| crystal | space group | method | E_f [eV atom⁻¹] |
|---|---|---|---|
| monoclinic IrP2 | C2/c | r²SCAN | -0.81 |
| Ge3SiO8 | Immm | r²SCAN | -2.05 |
| hexagonal CsTa3Te3 | P6_3/m | rev-vdW-DF2 | -0.39 |
| rhombohedral CdPt3O7 | R-3 | r²SCAN | -0.71 |